1. TiNH in F-43m, at the lattice parameters of ZrNH: TASK computed minimum direct band gap 1.027 eV